## NiAs, (11-20) film, about 7 Å thick
PW91 results
electron work function: 4.74 eV

## LiC₆ in #191, (101̄0) facet, thickness t = 14.9 Å
r²SCAN results
electron work function: 5.69 eV

## Co2NiSi6 in Immm, (100) surface, 7.6 Å film
DFT-LDA results
electron work function: 5.17 eV

## MgAg in #221, (1 1 0) facet, thickness t = 11.4 Å
r2SCAN+D3(BJ) results
electron work function: 4.08 eV

## Ge₂SiC in #31, (1 0 0) facet, thickness t = 6.2 Å
DFT-LDA results
electron work function: 4.47 eV

## GaAl₂ in #71, (0 0 1) facet, thickness t = 4.3 Å
GGA-PBE results
electron work function: 4.31 eV

## TiSe (titanium(II) selenide) in #62, (0 0 1) facet, thickness t = 9.3 Å
GGA-PBEsol results
electron work function: 4.05 eV

## HfNbSe₄ in #10, sheet, 1-layer slab
GGA-PBE results
electron work function: 5.00 eV

## TiVSi₄ in #38, (0 1 0) facet, thickness t = 5.2 Å
GGA-PBEsol results
electron work function: 4.58 eV

## W₄Mo₃ in #139, (1 1 0) facet, thickness t = 6.7 Å
r²SCAN results
electron work function: 4.79 eV

## OsRuAl4 in C2/m, (100) surface, 8.4 Å film
GGA-PBE results
electron work function: 3.19 eV

## rock-salt HfC in Fm-3m, (110) surface, 6.5 Å film
GGA-PBE results
electron work function: 3.21 eV
lab value: HfC (Fm-3m): work function 3.4 eV

## fluorite-type nickel disilicide, (1 1 1) facet, thickness t = 12.6 Å
GGA-PBE results
electron work function: 4.58 eV
lab value: NiSi2 (Fm-3m): work function 5.03 eV

## Si₂CGe in #160, (112̄0) facet, thickness t = 10.0 Å
r²SCAN results
electron work function: 4.57 eV

## TiSi (titanium monosilicide) in #65, (1 0 0) facet, thickness t = 9.1 Å
GGA-PBE results
electron work function: 3.87 eV

## CsCl-type MgPd, (1 1 0) facet, thickness t = 9.0 Å
GGA-PBE results
electron work function: 4.05 eV

## B2 TiRu, (1 1 0) facet, thickness t = 10.9 Å
GGA-PBE results
electron work function: 4.47 eV

## Fe₃Co₂Ni in #123, (1 1 0) facet, thickness t = 4.1 Å
GGA-PBE results
electron work function: 4.73 eV

## CaPd₂As₂, (100) film, thickness ≈ 9 Å, indices referred to the ordered cell, P substituted for the outermost As
GGA-PBE results
electron work function: 3.97 eV

## WP2 in Cmc21, (010) surface, 22.3 Å film
DFT-LDA results
electron work function: 5.12 eV

## RuO₂ (ruthenia) in #136, (0 0 1) facet, thickness t = 7.7 Å
WC results
electron work function: 4.33 eV
lab value: RuO2 (P42/mnm): work function 5 eV

## CoSBr in #59, sheet, 1-layer slab
WC results
electron work function: 5.58 eV

## CuZnAsBr in #160, sheet, thickness of 2 layers
DFT-LDA results
remark: doubtful
electron work function: 5.26 eV

## Pt₃Cu in #47, (1 1 0) facet, thickness t = 9.0 Å
GGA-PBE results
electron work function: 5.50 eV

## Hf2TaC3 in P-3m1, (10-10) surface, 11.1 Å film
r²SCAN results
electron work function: 3.81 eV

## ScZr₂C₃ in #139, (0 0 1) facet, thickness t = 13.8 Å
rev-vdW-DF2 results
electron work function: 4.62 eV

## Hf₃Ge₂ in #127, (1 0 0) facet, thickness t = 3.5 Å
r²SCAN results
electron work function: 3.95 eV

## TaWN₂ in #187, (112̄0) facet, thickness t = 8.7 Å
GGA-PBE results
electron work function: 4.47 eV

## Fe₂CoPd in #123, (1 1 0) facet, thickness t = 5.8 Å
DFT-LDA results
electron work function: 4.84 eV

## FePtNi₂ in #187, (112̄0) facet, thickness t = 6.6 Å
GGA-PBE results
electron work function: 4.61 eV

## VMoN₂ in #187, (112̄0) facet, thickness t = 4.2 Å
DFT-LDA results
electron work function: 4.51 eV

## AuCu3-type YIn3 in Pm-3m, (111) surface, 5.4 Å film
DFT-LDA results
electron work function: 3.52 eV